Calculated properties

With r²SCAN+rVV10, we obtain for Cs₂CaHgSb₂ (space group Ibam) a distance between the nearest mercury and antimony atoms of 3.01 Å, a distance between the nearest calcium and antimony atoms of 3.12 Å and a distance between the nearest cesium and antimony atoms of 3.70 Å.
With r²SCAN+rVV10, we obtain for Ca2PBr (space group R-3m) a distance between the nearest calcium and phosphorus atoms of 2.82 Å and a distance between the nearest calcium and bromine atoms of 3.18 Å.
With r²SCAN, we obtain for Au₆ZnBi (space group P4/mmm) a nearest-neighbour Au–Au distance of 2.84 Å, a distance between the nearest gold and zinc atoms of 2.84 Å and a distance between the nearest gold and bismuth atoms of 2.94 Å.
With r²SCAN, we obtain for Ca₂IrSi₂ (space group P4/mbm) a nearest-neighbour Si–Si distance of 2.44 Å, a distance between the nearest iridium and silicon atoms of 2.52 Å and a distance between the nearest calcium and silicon atoms of 2.88 Å.
Calculations on CuOsF₆ (space group P-1) with r²SCAN+U yield a distance between the nearest osmium and fluorine atoms of 1.89 Å and a distance between the nearest copper and fluorine atoms of 1.95 Å.
With r²SCAN+rVV10, we obtain for RaSrMgP₂ (space group Cmc2₁) a distance between the nearest magnesium and phosphorus atoms of 2.61 Å, a distance between the nearest strontium and phosphorus atoms of 2.99 Å and a distance between the nearest radium and phosphorus atoms of 3.26 Å.
With r²SCAN, we obtain for Ni₂Cu₃Zn₄ (space group C2/m) a distance between the nearest copper and zinc atoms of 2.47 Å and a distance between the nearest nickel and zinc atoms of 2.51 Å.
Calculations on C₁₆H₁₃N₃O₆S (space group P-1) with r²SCAN+rVV10 yield a distance between the nearest oxygen and sulfur atoms of 1.44 Å.
With r²SCAN, we obtain for CaPdZn₂Ge (space group Imm2) a distance between the nearest zinc and germanium atoms of 2.47 Å, a distance between the nearest palladium and germanium atoms of 2.50 Å and a distance between the nearest calcium and germanium atoms of 3.21 Å.
Calculations on CaZr₄Se₈ (space group R-3m) with r²SCAN+rVV10 yield a distance between the nearest zirconium and selenium atoms of 2.68 Å and a distance between the nearest calcium and selenium atoms of 2.85 Å.
With r²SCAN, we obtain for NaNpMoO₆ (space group P-31c) a distance between the nearest molybdenum and oxygen atoms of 1.95 Å, a distance between the nearest neptunium and oxygen atoms of 2.09 Å and a distance between the nearest sodium and oxygen atoms of 2.46 Å.
Calculations on Mn₂PtAu₆ (space group C2/m) with r²SCAN yield a nearest-neighbour Au–Au distance of 2.78 Å, a distance between the nearest manganese and platinum atoms of 2.78 Å and a distance between the nearest manganese and gold atoms of 2.79 Å.
Calculations on Th₂ScAl₃ (space group P6₃/mmc) with r²SCAN yield a nearest-neighbour Al–Al distance of 2.81 Å, a distance between the nearest scandium and aluminum atoms of 2.92 Å and a distance between the nearest thorium and aluminum atoms of 3.28 Å.
With r²SCAN, we obtain for Y₃Ag₂In₃ (space group P-62m) a distance between the nearest silver and indium atoms of 3.01 Å and a distance between the nearest yttrium and silver atoms of 3.03 Å.
With r²SCAN+rVV10, we obtain for Ba₃Bi₂Sb₄ (space group C2/m) a nearest-neighbour Sb–Sb distance of 2.93 Å, a distance between the nearest bismuth and antimony atoms of 3.05 Å and a distance between the nearest barium and antimony atoms of 3.59 Å.
Calculations on Pr₂GeBrCl (space group P3m1) with r²SCAN+rVV10 yield a distance between the nearest praseodymium and chlorine atoms of 2.92 Å, a distance between the nearest praseodymium and germanium atoms of 3.00 Å and a distance between the nearest praseodymium and bromine atoms of 3.07 Å.
With r²SCAN, we obtain for La₇VO₇Se₅ (space group Cmcm) a distance between the nearest vanadium and oxygen atoms of 1.96 Å, a distance between the nearest lanthanum and oxygen atoms of 2.32 Å, a distance between the nearest vanadium and selenium atoms of 2.71 Å and a distance between the nearest lanthanum and selenium atoms of 3.08 Å.
Calculations on Al (space group P4₁32) with r²SCAN yield a nearest-neighbour Al–Al distance of 2.63 Å.
With r²SCAN+rVV10, we obtain for SrAl₄Se₇ (space group Pmn2₁) a distance between the nearest aluminum and selenium atoms of 2.35 Å and a distance between the nearest strontium and selenium atoms of 3.19 Å.
Calculations on SrAgTe₂S₄ (space group I-42m) with r²SCAN yield a distance between the nearest silver and sulfur atoms of 2.57 Å, a distance between the nearest tellurium and sulfur atoms of 2.63 Å and a distance between the nearest strontium and sulfur atoms of 3.13 Å.
Calculations on ZrZn7 (space group P4/mmm) with r²SCAN yield a nearest-neighbour Zn–Zn distance of 2.64 Å and a distance between the nearest zirconium and zinc atoms of 2.79 Å.
Calculations on FrRb₂At₃ (space group P-3m1) with r²SCAN+rVV10 yield a distance between the nearest rubidium and astatine atoms of 3.75 Å and a distance between the nearest francium and astatine atoms of 3.96 Å.
Calculations on RbLaSiSe4 (space group P21/m) with r²SCAN+rVV10 yield a distance between the nearest silicon and selenium atoms of 2.24 Å, a distance between the nearest lanthanum and selenium atoms of 3.02 Å and a distance between the nearest rubidium and selenium atoms of 3.44 Å.
With r²SCAN, we obtain for Li₈P₂S (space group Immm) a distance between the nearest lithium and sulfur atoms of 2.42 Å, a nearest-neighbour Li–Li distance of 2.43 Å and a distance between the nearest lithium and phosphorus atoms of 2.53 Å.
With r²SCAN, we obtain for Hf₂TiNi₂ (space group Immm) a distance between the nearest titanium and nickel atoms of 2.36 Å and a distance between the nearest hafnium and nickel atoms of 2.69 Å.
Calculations on SrFe₆Ge₆ (space group P6/mmm) with r²SCAN yield a nearest-neighbour Ge–Ge distance of 2.47 Å, a distance between the nearest iron and germanium atoms of 2.53 Å and a distance between the nearest strontium and germanium atoms of 2.88 Å.
With r²SCAN, we obtain for YMnSn₂ (space group Pbam) a distance between the nearest manganese and tin atoms of 2.75 Å, a nearest-neighbour Sn–Sn distance of 2.85 Å and a distance between the nearest yttrium and tin atoms of 3.03 Å.
With r²SCAN, we obtain for Sr2N2F (space group C2/c) a nearest-neighbour N–N distance of 1.33 Å, a distance between the nearest strontium and nitrogen atoms of 2.43 Å and a distance between the nearest strontium and fluorine atoms of 2.54 Å.
Calculations on Rb₂MoOCl₅ (space group I4mm) with r²SCAN+U+rVV10 yield a distance between the nearest molybdenum and oxygen atoms of 1.68 Å, a distance between the nearest molybdenum and chlorine atoms of 2.41 Å and a distance between the nearest rubidium and chlorine atoms of 3.44 Å.
Calculations on Ti₆Zn₅Sn (space group Cmmm) with r²SCAN yield a nearest-neighbour Zn–Zn distance of 2.70 Å, a distance between the nearest titanium and zinc atoms of 2.75 Å and a distance between the nearest zinc and tin atoms of 2.88 Å.
With r²SCAN, we obtain for GdRhZn (space group Pnma) a distance between the nearest rhodium and zinc atoms of 2.62 Å and a distance between the nearest gadolinium and rhodium atoms of 2.92 Å.
Calculations on RbMnScSe₃ (space group Cmcm) with r²SCAN+rVV10 yield a distance between the nearest manganese and selenium atoms of 2.45 Å, a distance between the nearest scandium and selenium atoms of 2.75 Å and a distance between the nearest rubidium and selenium atoms of 3.42 Å.